Task: estimate the DFT-r2SCAN result for heavily doped InP (F-43m) with 3.12% substitution of In by Mn ([Mn] = 6.1×10²⁰ cm⁻³) (supercell with periodic neutral dopants, lattice constants from r2SCAN+rVV10 for the undoped host, -43m site, no spin-orbit) (remark: not checked against measurements).
Answer: retained spectral weight (unfolded band, Fermi surface) 78 %, manganese admixture in the band at the Fermi energy 9.9 % and replaced-atom character of the undoped band at the Fermi surface 0.8 %

Q: What does TASK on r2SCAN geometries give for InAs (F-43m) with Sn on 3.12% of the As sites (5.6×10²⁰ cm⁻³) (periodic array of neutral dopants, at the undoped r2SCAN+rVV10 lattice, no spin-orbit coupling) (remark: not checked against measurements)?
A: The retained spectral weight (unfolded band, Fermi surface) is 62 %, the tin admixture in the band at the Fermi energy is 16 % and the replaced-atom character of the undoped band at the Fermi surface is 2.3 %.